First-principles data

When gaseous HfHF3⁺ (doublet, cation of: trifluorohydridohafnium) is calculated with ωB97X-D3(BJ), the r(Hf-H) is 2.480 Å, the distance from central Hf to ligand F is 1.853 Å, the θ_F-Hf-F is 112 deg, the F-Hf-H bond angle (min.) is 105 deg and the θ_max(F–Hf–H) is 109 deg.
When As on Ga's site in wurtzite GaN [P63mc] (net spin 1 μB at charge +1 and 0 μB at charge 0) is calculated with HISS (remark: one charge is never the lowest (negative U); from an extrapolated curve; such barriers missed their lab check, and real ones can be far lower), the classical barrier for electron capture at charge state +1 (configuration-coordinate diagram) is 0.00 eV and the classical hole-capture energy barrier from the crossing of the configuration-coordinate curves, initial charge 0 is 0.66 eV.
When wurtzite AlN with Mg on 12.5% of the cation sites and Sn on 12.5% of the cation sites (stress-free, one quasi-random Al36Mg6Sn6N48 cell) is calculated with r²SCAN+rVV10 (remark: the same calculation in HSE06 missed its lab check), the theoretical VBM–CBM gap (counting any defect levels) is 2.0 eV.
We ran DFT-PBEsol on the Zrᵢ defect in ZrSi [Cmcm, #63] (remark: not checked against measurements; its lowest form is Zr on Si's site plus Si interstitial) and found that its defect formation energy (effective), E_f^eff, for the on-stoichiometry crystal at 300 °C is 8.00 eV and its Eb for Zr on Si's site and Si interstitial (positive if bound) is 1.58 eV.
When EtNH2 adsorbed on bare CoSi2(111), ending in a Si-Co-Si trilayer (molecularly adsorbed at 0.91 per nm²) is calculated with r²SCAN+rVV10, the adsorption-induced deformation energy of the surface is 0.06 eV, the adsorbate preparation energy is 0.04 eV, the adsorbate-slab interaction energy, excluding deformation energies is -1.64 eV and the E_ads,nl (nonlocal dispersion part of the adsorption energy) is -0.27 eV.
We ran r²SCAN+rVV10 on a Cl atom (in BCl2; bonded to B; one of 2 alike) of reacted BCl3 (split into CH3BCl2 (with CH3 from the slab, with no bond to the surface) and Cl (on Si)) on trimethylsilylated α-cristobalite SiO₂(101) (2.4 OSiMe3/nm², 2.4 OH/nm²) (at a coverage of 0.61/nm²) (remark: one of several forms of this termination; other products may be lower) and found that its d(Cl–B) is 1.76 Å and its height h above the top non-H atom of the adsorbate-free slab is 1.4 Å.
When the gas-phase dissociative electron attachment e⁻ + BMe(AsH3) → B(AsH3) + CH3⁻ is calculated with PBE0-D3(BJ)//ωB97X-D3(BJ) (remark: not checked against measurements; a ground state's spin is unsure), the thermodynamic energy threshold E_thr at 0 K is 3.69 eV.
We ran B2GP-PLYP-D3(BJ)//ωB97X-D3(BJ) on the reaction FeOCl₂(g) + e⁻ → FeOCl⁺(g) + Cl(g) + 2e⁻ (remark: not checked against measurements; spin-contaminated) and found that its thermodynamic energy threshold E_thr at 0 K is 12.56 eV.
When the reaction Hf(NMe2)3* → Hf(NMe2)2* + NMe2* (further dissociation; following Hf(NMe2)4 → Hf(NMe2)3* + NMe2*; the grafted Hf is bonded to one N of the surface) on bare TiN(100) (1.16 nm² cell) is calculated with r²SCAN+rVV10 (remark: its electronic state is in doubt), the change in activation barrier due to zero-point energy is -0.05 eV.
We ran PBEsol on rescaled r²SCAN geometries on a free-standing wire, 0.45 nm across and running along [100], of Cu [Fm3̄m, #225] (5 atoms in one repeat length) (remark: not checked against measurements) and found that its energy per atom relative to the bulk crystal at 0 K is 1.356 eV/atom and its excess energy normalized by the nominal surface area at 0 K is 2.16 J m-2.
When one H2 molecule in BSG dielectric containing four boron atoms per 15 silicon atoms (represented by Si₃₀B₈O₇₂) (most favorable site in one cell, center to nearest glass atom 3.07 Å before insertion, shortest contact after insertion 2.75 Å for H–O, no thermal motion) is calculated with r²SCAN+rVV10 (remark: the glass is a bond-switching model), the rigid-host harmonic ω_max of the guest is 4360 cm⁻¹, the harmonic wavenumber ν̃ of the 2nd highest guest mode in a rigid glass matrix is 240 cm⁻¹, the 3rd highest harmonic frequency of the guest (host atoms fixed) is 200 cm⁻¹, the 4th highest harmonic vibrational wavenumber of the guest in the rigid glass is 150 cm⁻¹ and the 5th highest harmonic vibrational wavenumber of the guest in the rigid glass is 120 cm⁻¹.
We ran r²SCAN-D4//ωB97X-D3(BJ) on the gas-phase dissociation TeH(SMe) → TeH + SMe (remark: not checked against measurements) and found that its dissociation energy at 0 K is 2.01 eV.
When an amorphous oxide with a metal composition of In:Ga:Zn = 4:2:3 (quenched sample no. 3, free of defects) is calculated with r²SCAN ΔSCF (remark: such values missed their lab check; a learned potential made the glass), the Δ(ΔBE) vs. crystalline In₂O₃ (mean O 1s BE minus mean In 3d BE) is 0.15 eV, the Δ(ΔBE) vs. crystalline β-Ga₂O₃ (mean O 1s BE minus mean Ga 2p BE) is -0.22 eV and the Δ(ΔBE) vs. crystalline ZnO (mean O 1s BE minus mean Zn 2p BE) is -0.24 eV.
We ran LAK on r²SCAN geometries on an O atom (bonded to 2 Ga and 1 Zn at 1.85 to 2.13 Å) in amorphous InGaZnO4 of low density (5.53 g/cm³) (defect-free, quenched sample 8) (remark: such values missed their lab check; a learned potential made the glass) and found that its C_Q(¹⁷O) is 3.91 MHz.
When HfCl4 adsorbed on a full inhibitor layer of butyltrihydroxysilane (bound by Si(nBu)(OH)3 + NH2* → SiC4H11O3* + NH3; 3.4 per nm²), less one molecule per cell, on amorphous Si3N4 with 4.3 NH2 and 4.3 NH per nm² (1.16 nm² cell) is calculated with transition-state theory on ωB97M-V//r²SCAN+rVV10 (remark: not checked against measurements; one patch of a glass that a learned potential made; the reference layer relaxed to a lower form; the slab has a lower form; with estimated vibrations), the activation energy of non-dissociative desorption at 250 °C (Arrhenius) is 1.95 eV, the log10 of the molecular desorption rate constant in s⁻¹ at 150 °C is -4.4, the log10 of the molecular desorption rate constant in s⁻¹ at 250 °C is 0.0 and the log10 of the molecular desorption rate constant in s⁻¹ at 350 °C is 3.0.
We ran rev-vdW-DF2 with HSE06 band edges on the F_O defect in ZrO₂ [P4₂/nmc, #137] (Δμi = 0 for all elements, relative to the elemental phases) (remark: not checked against measurements) and found that its defect formation energy with EF halfway between the VBM and CBM is -0.99 eV and its defect charge state q (EF at midgap) is 1 e.
When CCHCHCHCC* → CCHCHCHC* + C* on Ru(0001) is calculated with RPBE//rev-vdW-DF2, the intrinsic activation energy of the surface step, from the adsorbed reactant is 0.65 eV.
We ran CCSD(T)//ωB97X-D3(BJ) on gaseous RhBr(CO)2 (name: bromodicarbonylrhodium) (remark: not checked against measurements) and found that its ionization energy without geometry relaxation is 9.49 eV, its IE_ad is 9.22 eV, its vertical electron affinity (VEA) is 1.85 eV, its AEA is 2.37 eV and its vertical electron detachment energy of the anion is 2.83 eV.
When B on Si's site near the interface of amorphous SiO2 on amorphous InGaZnO4 (model 2) (3.0 Å into the amorphous SiO2 from interface 1) is calculated with hybrid DFT (HSE06) (remark: one site in one model; includes a wider rearrangement of the stack; this method missed its lab check), the (0/-1) charge transition level above the a-InGaZnO₄ VBM is 0.91 eV.
When Te on C's site in C [Fd-3m] (charge +2) is calculated with DFT-PBEsol (remark: from a small supercell, whose images affect the defect strongly), the d(Te–C) for the 4 closest C atoms is 1.87 Å and the spring constant along the Te–C axis for each of the 4 nearest C atoms is 33.4 eV/Å².
When the Hᵢ–v_S complex in zinc-blende ZnS (minimum-energy configuration at every charge state) is calculated with hybrid DFT (HSE06) (remark: not checked against measurements), the P_min (q = +1, EF at VBM), lowest principal value of the elastic dipole tensor Pij (P > 0 for expansion) is -2.8 eV, the middle of the three eigenvalues of the elastic dipole P, charge state q = +1, Fermi level pinned at the VBM, P > 0 for expansion is 2.9 eV and the highest elastic dipole principal value for the defect with charge +1, Fermi level at the top of the valence band (expansion positive) is 3.8 eV.
When an O atom (bonded to 2 In and 2 Zn; 3.52 Å from the defect) at interstitial H (charge -1; as a hydroxyl; nearest metals Zn at 2.0 Å, In at 2.4 Å, In at 2.7 Å, In at 2.7 Å and In at 3.0 Å) in a-In-Zn-O (cation ratio In:Zn = 1:1) is calculated with DFT (r2SCAN) (remark: such values missed their lab check; a learned potential made the glass; metals trap two of the electrons, and in HSE06 such forms are almost never as stable as charge +1), the C_Q(¹⁷O) is -1.91 MHz and the quadrupolar asymmetry parameter ηQ is 0.80.
When AsH3 adsorbed on clean Ge(100)-p(2×2) with buckled dimers (cell footprint 1.28 nm², gas pressure set to 10 Pa) is calculated with transition-state theory on r²SCAN+rVV10, the base-10 logarithm of the equilibrium fractional coverage of the intact adsorbate at 250 °C, without reactions is -4.1.
We ran DFT (r2SCAN) on an O atom (bonded to 1 In, 1 Ga and 2 Zn; 3.21 Å from the defect) at interstitial H (charge +1; as a hydroxyl; nearest metals Zn at 2.4 Å, Ga at 2.4 Å, Ga at 2.5 Å, Ga at 2.5 Å and Zn at 2.6 Å) in amorphous In-Ga-Zn oxide (In:Ga:Zn = 1:3:6) (remark: such values missed their lab check; a learned potential made the glass; includes a lasting rearrangement of the glass) and found that its C_Q(¹⁷O) is -3.33 MHz and its quadrupolar asymmetry parameter ηQ is 0.85.
We ran r²SCAN with a full core hole on an O atom (neighbours Ga at 1.86 Å (which has 5 O), Zn at 1.98 Å (4 O), Zn at 2.16 Å (5 O), In at 2.21 Å (5 O)) in amorphous oxide with a metal composition of In:Ga:Zn = 3:1:2 (non-defective cell, melt-quench realization 2, spectrum broadened by 1 eV, photon energies calibrated using the experimental ZnO peak) (remark: such values missed their lab check; a learned potential made the glass) and found that its onset energy of the oxygen K-edge NEXAFS spectrum at the 0.25 Mb level is 532.07 eV, its E_centroid (O K-edge XAS, 528–548 eV) is 538.59 eV, its photon energy of the 1st of 4 absorption maxima at the oxygen K edge is 534.7 eV, its absorption peak position E_peak at the O K edge (peak 2 of 4) is 537.6 eV, its O K-edge XAS peak energy E_peak (3rd of 4) is 540.3 eV and its position of the 4th of 4 absorption peaks at the O K edge is 545.3 eV.
When the reaction Hf* + F* + Sn(acac)2(g) → Hf(acac)* + SnF(acac)(g) at a top Hf atom (originally bonded to 6 F) on glassy HfF₄ (1.39 nm² surface cell) is calculated with r²SCAN+rVV10 (remark: not checked against measurements; one site of one small amorphous model), the ligand uptake energy (negative = exothermic) is -1.15 eV.
When elimination of a neutral Sc atom from gaseous Sc(SH)⁻ to form SH⁻ is calculated with ωB97M-V//ωB97X-D3(BJ) (remark: not checked against measurements), the energy of dissociation at 0 K is 1.95 eV.
When the reaction CCC* → C2* + C* on Si-terminated PtSi(011) (axes b < a < c) is calculated with rev-vdW-DF2 (remark: not checked against measurements; the surface itself rearranges), the ΔrE for separately adsorbed species is 1.85 eV.
We ran ωB97X-D3(BJ) on gaseous As(OEt)2⁺ (singlet, cation of: diethoxoarsenic) and found that its vibrational zero-point energy is 3.887 eV.
We ran TASK on r²SCAN geometries on InAs (F-43m) with S on 3.7% of the As sites (6.6×10²⁰ cm⁻³) (periodic array of neutral dopants, at the undoped r2SCAN+rVV10 lattice, no spin-orbit coupling) (remark: not checked against measurements) and found that its free-electron count per dopant is 1.
When the gas-phase reaction CHCl3 → CHCl2 + Cl is calculated with ωB97M(2)//PBE0-D3(BJ), the BDE_298 is 310.5 kJ/mol.
When an O atom (of a hydroxyl; neighbours Zn at 2.01 Å (which has 4 O), In at 2.17 Å (5 O), In at 2.30 Å (6 O); H at 1.002 Å; 1.0 Å from the defect) at interstitial H (charge +1; as a hydroxyl; nearest metals Zn at 2.2 Å, Ga at 2.5 Å, In at 2.7 Å, In at 2.7 Å and In at 2.7 Å) in amorphous oxide with a metal composition of In:Ga:Zn = 5:1:3 is calculated with DFT (r2SCAN) (remark: not checked against measurements; a learned potential made the glass; the structure isn't a minimum in HSE06; without the cell's charged background, about 0.2 eV higher per unit of positive charge; with the core hole its sign may differ), the O 1s XPS binding energy shift (initial-state approximation) referenced to the mean of all O sites in the defect-free film is 0.83 eV and the ΔEB(O 1s, initial state) with respect to the same site in the defect-free cell is 1.59 eV.